Calculated properties

| formula | symmetry | method | DOS within ~0.4 eV of E_F [states/eV per atom] |
|---|---|---|---|
| La₂CoSi | R3m, #160 | PBEsol | 1.201 |